- AgCuCdGeS4 (I-4), on the lattice of AgCuCdSiS4: HISS+SOC calculated minimum direct band gap 2.113 eV
- Ca4CdTe5 (I4/mmm): optB88-vdW calculated minimum direct band gap 0.652 eV
- AgSnGaF6 (P3), -3% biaxial strain in the (0001) plane: RS-DDH calculated minimum direct band gap 6.560 eV
- Ba4SiGeTe4Se4 (Pm): HSE06 calculated minimum direct band gap 1.794 eV
- Cu2HgZrSe2Te2 (Fmm2), +2% biaxial strain in the (100) plane: HSE06 calculated minimum direct band gap 1.252 eV, strain energy 5.249 meV/atom, average in-plane stress (σ_xx + σ_yy)/2 (tensile > 0) 1.514 GPa
- ScAl2N3 (I-4m2), at 2.5 GPa: WC calculated minimum direct band gap 2.333 eV
- B2NP (R3m), +4.5% biaxial strain in the (10-10) plane: QSGW calculated minimum direct band gap 1.858 eV
- Sr6Se3TeS2 (C2/m): r²SCAN calculated minimum direct band gap 2.548 eV
- Sc2S2Se (Immm): M06 calculated minimum direct band gap 3.231 eV
- Li6YLuAs4 (C2/m): DD-RSH-CAM+SOC calculated minimum direct band gap 0.571 eV
- BiSb3P4Se4 (P1), on the lattice of BiSb3P4S4: HSE06+D3(BJ) calculated minimum direct band gap 1.280 eV
- CsBrF2 (R-3m), -1.5% biaxial strain in the (0001) plane: PBEsol calculated minimum direct band gap 3.211 eV
- SrZnCdF6 (P312), +1% biaxial strain in the (0001) plane: MN15 calculated minimum direct band gap 8.495 eV, strain energy 0.400 meV/atom, average in-plane stress (σ_xx + σ_yy)/2 (tensile > 0) 0.712 GPa
- MgZn3Se2Te2 (P3m1), -2.4% biaxial strain in the (0001) plane: GW (G0W0 from r²SCAN) calculated minimum direct band gap 1.977 eV
- hexagonal BaBr2, -1.5% uniaxial strain along [1-100]: GW (G0W0 from r²SCAN) calculated minimum direct band gap 6.097 eV
- Ba2LuSbO6 (Fm-3m): DD-r²SCANH calculated minimum direct band gap 6.380 eV
- CdZn3Se2Te2 (R3m): HSEsol calculated minimum direct band gap 0.849 eV, hole effective mass (harmonic mean over directions) 0.295 m_e
- InPS3Se (P1), +3% uniaxial strain along [001], other dimensions held: r²SCAN calculated minimum direct band gap 2.640 eV
- Sr2ScO3Cl (P4/nmm), +1.5% uniaxial strain along [110]: r²SCANh calculated minimum direct band gap 5.607 eV
- K2SiP2 (Ibam): r²SCAN calculated minimum direct band gap 2.053 eV
- HfTiGe2C4 (P3m1): r²SCAN calculated minimum direct band gap 1.549 eV
- GaAlNP (Cc): evGW0@r²SCAN calculated minimum direct band gap 2.581 eV
- Sr2AlTaO6 (Fm-3m), on the lattice of Ba2AlTaO6: AM05 calculated minimum direct band gap 3.520 eV
- Mg6SO3Se2 (P1), +2% biaxial strain in the (100) plane: DD-RSH-CAM calculated minimum direct band gap 3.496 eV